First-principles data

[HSE06 + SOC] monoclinic Sb2Te5 (No. 12): relaxation-time-normalized electrical conductivity of the undoped crystal along its most conductive axis at 300 K = 0.00032 ×10¹⁸ per Ω m s, relaxation-time-normalized electrical conductivity of the undoped crystal along its most conductive axis at 600 K = 0.094 ×10¹⁸ per Ω m s, relaxation-time-normalized electrical conductivity of the undoped crystal along its most conductive axis at 900 K = 0.79 ×10¹⁸ per Ω m s, intrinsic conductivity per relaxation time σ/τ at 300 K along the second most conductive axis = 0.00022 ×10¹⁸ per Ω m s, intrinsic conductivity per relaxation time σ/τ at 600 K along the second most conductive axis = 0.057 ×10¹⁸ per Ω m s, intrinsic conductivity per relaxation time σ/τ at 900 K along the second most conductive axis = 0.46 ×10¹⁸ per Ω m s
[r2SCAN + SOC] ThOs4As12 (Im-3) (remark: The undoped crystal's own electrons and holes change the coefficient by 10 μV/K or more up to 10¹⁸ per cm³ at 600 K and up to 10¹⁹ at 900 K, and the second set's often at heavier doping and lower temperature too. Those values hang on the gap, and on giving electrons and holes the same relaxation time. r2SCAN usually makes a gap too narrow. HSE06 gives these bands a gap of 0.65 eV): ratio of electrical conductivity to relaxation time at 300 K without doping = 0.00013 ×10¹⁸ per Ω m s, ratio of electrical conductivity to relaxation time at 600 K without doping = 0.061 ×10¹⁸ per Ω m s, ratio of electrical conductivity to relaxation time at 900 K without doping = 0.58 ×10¹⁸ per Ω m s